Calculations on C on Si's site with added H near the interface of SiO2 on the polar faces of 4H-SiC (6.4 Å into the 4H-SiC from interface 2, the C face, (000-1), of 4H-SiC against SiO2) with r2SCAN (remark: one site in one model; shallow levels aren't counted; the passivant doesn't stay bonded at the defect) yield a q(E_F = E_VBM), 4H-SiC of 1 e and a lowest-formation-energy charge state at the 4H-SiC conduction band minimum of -1 e.